First-principles data

Crystal; Symmetry; System; Method; Result
CdZn₂S₃; #44; (100) facet, film thickness 9.7 Å; vdW-DF-cx; valence band maximum below the vacuum level 6.04 eV
MgTi4O8; F-43m; (001) surface, 12.6 Å film; r2SCAN; computed band-gap energy 0.00 eV